Ni$_3$Si in Pm-3m, Be impurity, chemical-potential range limited by precipitation of the pure elements or by vacancies forming spontaneously, without other compounds as competing phases
functional: optB86b-vdW on r2SCAN geometries
remark: the same calculation in r2SCAN missed its lab check; this route is in doubt
equilibrium E$_a$ for Ni-vacancy-assisted diffusion from the ground-state site, Ni-rich: 2.87 eV
equilibrium activation energy for diffusion by the Ni vacancy mechanism, relative to its most stable site (Si-rich limit): 1.88 eV